compound; symmetry; system; lab value; method; remark; result
CaYIr; F-43m; -; -; PET-MAD-S 1.6+D3(BJ) (machine-learned potential); without LO-TO splitting; ω_max(Γ) 208 1/cm
CdSiN₂; Pna2₁; (010) facet, 6.7 Å thick; -; HSE; -; calculated smallest valence-to-conduction band gap at the same k-point 2.963 eV
Cu₂Sn₃ intermetallic; -; (0001)-oriented slab, ca. 8 Å thick, outermost copper exchanged for nickel; -; GGA-PBEsol; -; "mean nearest-neighbour distance 2.501 Å; distance between the outermost atomic planes 7.108 Å; nearest-neighbour separation between a substitutional atom and the host film 2.340 Å"
Cu₂SiSSe₂; Cmc2₁; (100) facet, 17.0 Å thick; -; r²SCAN; -; surface energy σ 0.17 J m⁻²
YScAuAg intermetallic; F4̄3m; neutral antisite scandium on the gold sublattice (Sc_Au), 32-atom simulation cell, with respect to the elemental phases; -; r²SCAN; -; E_form 2.38 eV
CaIn₂Ga₂ intermetallic; I4/mmm; neutral missing indium atom (v_In), 25-atom simulation cell; -; HSE; -; DOS near EF (about ±0.4 eV) 0.271 states/eV per atom
scandium indium gallium nitride (Sc₂In₂GaN₅); C2/m; (100) facet, 9.2 Å thick; -; BLYP; doubtful: it includes the strain energy of another functional's geometry; surface energy σ 1.90 J m⁻²
In2Ga2AlAs5; I-4m2; -; -; DFT-LDA; -; calculated Eg 0.15 eV
Cu₆AlSn intermetallic; P6̄m2; -; -; GGA-PBEsol; -; DOS near EF (about ±0.4 eV) 0.293 states/eV per atom
ilmenite-type lithium niobate; -; gadolinium substitutional on niobium (Gd_Nb), 1/8 substitution; -; SOGGA; doubtful: it includes the strain energy of another functional's geometry; substitution energy 3.06 eV
InAl₂P₂As; I4̄m2; (100) facet, 4.0 Å thick; -; HSE; -; calculated smallest valence-to-conduction band gap at the same k-point 2.822 eV
titanium aluminum carbide (Ti₃AlC); R3̄m; palladium substitutional on aluminum (Pd_Al), 1/7 substitution; -; GGA-PBEsol; -; substitution energy -0.04 eV
Sn5S6; C2/m; (110) surface, 11.8 Å film; -; SOGGA; doubtful: it includes the strain energy of another functional's geometry; surface energy σ 0.15 J m⁻²
Cu₂CdSiS₂Se₂; C2; antimony substitutional on cadmium (Sb_Cd), 1/4 substitution; -; RS-DDH; -; calculated E_LUMO − E_HOMO 0.000 eV
hafnium molybdenum nitride (HfMoN₂); P6̄m2; neutral missing nitrogen atom (v_N) (next to 3 Hf and 3 Mo), 32-atom simulation cell; -; r²SCAN; -; DOS near EF (about ±0.4 eV) 0.363 states/eV per atom
calcium fluoride (CaF₂); Fm3̄m; (311) facet, 4.9 Å thick; CaF2 (Fm-3m): surface energy 0.45 J/m² (298 K); GGA-PBEsol; -; surface energy σ 1.04 J m⁻²
Nb₉Mo₇ intermetallic; Pm3̄m; vanadium substitutional on niobium (next to 7 Mo and 1 Nb), 1/18 substitution; -; MACE-MPA-0 (machine-learned potential); -; substitution energy 0.15 eV
magnesium yttrium nickel silicide (MgYNi₂Si₂); P3̄m1; (101̄0) facet, 10.5 Å thick; -; HSE; -; work function Φ 4.68 eV
ScHfIrCu intermetallic; F4̄3m; (110) facet, 11.4 Å thick; -; HSE; doubtful: it includes the strain energy of another functional's geometry; surface energy σ 1.62 J m⁻²
tantalum iron boride (TaFeB); P6̄2m; -; -; vdW-DF-cx; -; DOS near EF (about ±0.2 eV) 0.621 states/eV per atom
barium copper chromium arsenide (BaCuCrAs₂); I4̄m2; (100) facet, 8.1 Å thick; -; GGA-PBEsol; -; magnetic moment per atom 0.60 μ_B/atom
B1 magnesium oxide; -; arsenic substitutional on magnesium (As_Mg), 1/27 substitution; -; GAM; -; "total spin moment ms of the cell 0.984 μB; maximum atom-resolved spin moment 0.312 μB"
Ga₅Al₃P₃As₅; P3m1; silicon substitutional on gallium (Si_Ga) (site 1 of 5), 1/15 substitution; -; r2SCAN+D3(BJ); doubtful; "total spin moment ms of the cell 0.367 μB; maximum atom-resolved spin moment 0.054 μB"
NbW6Mo; P4/mmm; -; -; r²SCAN; -; "lattice parameter along the a axis 4.493 Å; unit-cell parameter c 6.373 Å"
strontium scandate (SrSc₂O₄); Cmcm; lanthanum substitutional on strontium (La_Sr), 1/6 substitution; -; vdW-DF3-opt1; doubtful: it includes the strain energy of another functional's geometry; substitution energy -0.26 eV
zirconium tin sulfide (ZrSnS₄); C2/m; -; -; r2SCAN+rVV10; doubtful: differences from other cells or methods may come from unequal k-meshes, smearings or other settings; electron effective mass 0.87 mₑ
indium gallium arsenide (In₃GaAs₄); P3m1; neutral antisite gallium on the indium sublattice (Ga_In) (site 2 of 3), 32-atom simulation cell, with respect to the elemental phases; -; PET-OMAD-S (machine-learned potential); -; E_form -0.16 eV
niobium indium antimonide (Nb₁₂InSb₃); Pmmm; neutral interstitial carbon atom (Cᵢ), 32-atom simulation cell, with respect to the elemental phases; -; r2SCAN+SOC; doubtful: it includes the strain energy of another functional's geometry; E_form 1.49 eV
PbAt₂; R3̄m; ultrathin sheet, 2L; -; r2SCAN+rVV10; -; EA 3.80 eV
ZrCuSn intermetallic; Pnma; (010) facet, 8.6 Å thick; -; optB86b-vdW; doubtful: it includes the strain energy of another functional's geometry; surface energy σ 1.65 J m⁻²
Ir₇Ga intermetallic; Fm3̄m; neutral interstitial carbon atom (Cᵢ), 32-atom simulation cell, Ga-rich chemical potentials; -; DFT-LDA; doubtful: it includes the strain energy of another functional's geometry; E_form 2.31 eV
Mn2Co4Au2N; I4/mmm; -; -; optB88-vdW; -; "DOS near EF (about ±0.4 eV) 0.863 states/eV per atom; spin polarisation near the Fermi level -13.95 %; maximum atom-resolved spin moment 2.793 μB"